[r2SCAN+rVV10] C7H7CaNO6 (#15): hole density of states mass = 11 m_e, effective density of valence states at 300 K = 8.6e+20 per cm³, distance to the next valence band = 0.00 eV
[r2SCAN] RuRhPt2 (P4mm): reflectance (450 nm) = 75 %, reflectance (550 nm) = 78 %, reflectance (633 nm) = 80 %, reflectance (650 nm) = 80 %
[r2SCAN] Sn6NbOF15 (#9): quadrupole coupling size (O) = 1.71 MHz, highest NQR line (O) = 0.465 MHz
[r2SCAN+rVV10] BN (#42) (remark: elastically unstable): density = 2.31 g/cm³ [measured: BN (phase not stated): density = 2.25 g/cm³ (300 K)]
[r2SCAN] Ti3MoC4 (#166): elastic constant (C11) = 567 GPa, elastic constant (C12) = 137 GPa, elastic constant (C13) = 157 GPa, elastic constant (C33) = 544 GPa, elastic constant (C44) = 212 GPa, elastic constant (C14) = -18.2 GPa
[r2SCAN] D019 MoRh3 (#194): absorption of a small sphere in water (400 to 700 nm) = 5.1 μm²/μm³, absorption of a small sphere in water (700 to 1350 nm) = 2.3 μm²/μm³
[r2SCAN] Sc5Au4Ga (#123): plasma frequency = 4.47 eV, rms Fermi velocity = 5.15 ×10⁵ m/s, resistivity times mean free path = 13.4 ×10⁻¹⁶ Ω m², lowest plasma frequency = 3.59 eV, highest plasma frequency = 4.84 eV, resistivity times mean free path along best axis = 11.7 ×10⁻¹⁶ Ω m²
[r2SCAN] La2Ni3AuGe4 (#115): states at the Fermi level = 0.51 per eV per atom
[r2SCAN] RbH5 (#12): energy above hull = 57 meV/atom, cohesive energy = 2.10 eV/atom, density = 1.95 g/cm³
[r2SCAN+rVV10] ZrTa2Se6 (C2/m) (remark: metallic, and in good metals electrons carry most of the heat): bulk over shear modulus = 1.46, longitudinal sound speed = 3.25 km/s, transverse sound speed = 1.95 km/s, mean sound speed = 2.15 km/s, Debye temperature = 225 K, minimum lattice thermal conductivity = 0.49 W/(m K)
[r2SCAN] NbVCo2Ge2 (Pm): energy above hull = 15 meV/atom, cohesive energy = 5.15 eV/atom, density = 7.80 g/cm³
[r2SCAN] Ba3Cu4Ga2 (#12): width of hyperbolic range = 0.00 eV, mean interband ε2 from 800 to 2500 nm = 32
[r2SCAN] V6Cr2Ga (#12): states at the Fermi level per eV per atom of its element (V 3d) = 0.84, states at the Fermi level per eV per atom of its element (Cr 3d) = 0.69, states at the Fermi level per eV per atom of its element (Ga 4s) = 0.055, states at the Fermi level per eV per atom of its element (Ga 4p) = 0.39
[r2SCAN] Cu3Pd13S7 (#160): states at the Fermi level = 0.21 per eV per atom
[HSE06] LaInO (P4/nmm): calculated band gap with spin-orbit coupling = 0.00 eV
[r2SCAN+rVV10] BaYCuTe3 (#11): electron mass (along b) = 0.25 m_e, electron mass (at 2° from a) = 0.39 m_e, electron mass (at 2° from the normal to the ab plane) = 7.3 m_e
[r2SCAN+rVV10] C12H34Gd2N2O26P4 (#2): other spins edge below the valence band top = 0.01 eV, other spins edge above the conduction band bottom = 0.00 eV
[r2SCAN] Sr2Pd5As4 (#69): energy of formation = -0.70 eV per atom
[r2SCAN] Rb2TiF6 (#186): elastic constant (C11) = 42.6 GPa, elastic constant (C12) = 17.2 GPa, elastic constant (C13) = 16.7 GPa, elastic constant (C33) = 35.9 GPa, elastic constant (C44) = 12.1 GPa
[r2SCAN] HfSb (#198): colour CIELAB (L*) = 74, colour CIELAB (a*) = 0.00, colour CIELAB (b*) = 1, colour CIELAB (C*) = 1
[r2SCAN+rVV10] La2PdAgSb4 (#115): interband ε2 (0.5 eV) = 66, interband ε2 (0.75 eV) = 33, interband ε2 (1 eV) = 20, interband ε2 (1.25 eV) = 13, interband ε2 (1.5 eV) = 9.6, interband ε2 (2 eV) = 12
[r2SCAN] HfTiW14 (#65): resistivity times mean free path along worst axis = 12.8 ×10⁻¹⁶ Ω m²
[r2SCAN+rVV10] La8Ir3PtTe4 (#166): bulk modulus = 68 GPa
[r2SCAN] Rh4Zn3Al (#123): reflectance (450 nm) = 49 %, reflectance (550 nm) = 50 %, reflectance (633 nm) = 48 %, reflectance (650 nm) = 49 %